Formula; Symmetry; Method; Remark; Formation energy from the elements [eV atom⁻¹]; experimental value
SrLaAg2Si2; P-3m1; PBEsol; -; -0.5; -
PdPtTe2O6; P-1; rVV10; -; -0.8; -
In2SnCl2Br2; C2/m; r2SCAN+rVV10; -; -1.0; -
Ba2Ca2Sb2O; #139; LDA; doubtful: it includes the strain energy of another functional's geometry; -1.8; -
HfSc2Ru3; #123; MACE-MPA-0 (machine-learned potential); -; -0.7; -
Ir2ZnGe; #123; r2SCAN+SOC; -; -0.2; -
Ti3C2N; #164; r2SCAN; -; -1.4; -
Cd7SeTe6; #160; PBEsol; -; -0.4; -
Sr4SeS5; #8; PBEsol; -; -1.6; -
Zr3TiZn2N2; Pm; AM05; doubtful: it includes the strain energy of another functional's geometry; -1.1; -
Ba2IrCu; #160; SevenNet-0 (machine-learned potential); -; -0.2; -
HgZn4S4Se; R3m; PET-OMAD-S (machine-learned potential); -; -0.7; -
Ir3Si; #140; PBEsol; -; -0.4; formation enthalpy -36.7 kcal/mol, or -0.398 eV/atom (298 K)
Ba3SrNb2O9; #164; r2SCAN; -; -3.2; -
cubic perovskite CsMgCl3; -; PET-MAD-S 1.6 (machine-learned potential); -; -2.3; -
Na2HfCl2Br4; #12; PET-OMAD-S (machine-learned potential); -; -1.7; -